vanadium diboride in No. 166, +1.6% uniaxial deformation along [0001], cell otherwise fixed by SevenNet-0 (machine-learned potential) → elastic strain energy 2.970 meV/atom, uniaxial stress (+ tensile, − compressive) 6.843 GPa
GeSi5 in No. 119, [110] axis strained uniaxially by -2% by DFT-PBEsol → elastic strain energy 2.981 meV/atom, uniaxial stress (+ tensile, − compressive) -2.273 GPa